UV$_2$O$_8$ (Pnma) by r2SCAN -> shear modulus 17 GPa, Young's modulus 42 GPa
Ca$_2$IrSi$_3$ (P6/mmm) by r2SCAN -> shear modulus 49 GPa, Young's modulus 121 GPa
smirnite (Bi$_2$O$_2$(TeO$_3$)) by r²SCAN+rVV10 -> shear modulus 31 GPa, Young's modulus 77 GPa
Tm$_2$Pt (Pnma) by r2SCAN -> shear modulus 27 GPa, Young's modulus 74 GPa
ZrPt$_3$ (P6$_3$/mmc) by r2SCAN -> shear modulus 96 GPa, Young's modulus 253 GPa
SrIr$_4$Ga$_3$Bi (P4/nmm) by r2SCAN -> shear modulus 53 GPa, Young's modulus 132 GPa
In$_2$ThSe$_3$ (C2/m) by r²SCAN+rVV10 -> shear modulus 15 GPa, Young's modulus 38 GPa
Zr3Ti6SbO20 (P1) by r2SCAN -> shear modulus 75 GPa, Young's modulus 196 GPa
Rb$_5$Ba$_3$WSb$_3$O$_{16}$ (P1) by r2SCAN -> shear modulus 20 GPa, Young's modulus 50 GPa
Lu$_2$Co$_2$Ga (Immm) by PBEsol -> shear modulus 45 GPa, Young's modulus 121 GPa
BaNbBi (I4/mmm) by r²SCAN+rVV10 -> shear modulus 15 GPa, Young's modulus 38 GPa
AgGaP$_2$S$_6$ (P312) by r²SCAN+rVV10 -> shear modulus 18 GPa, Young's modulus 46 GPa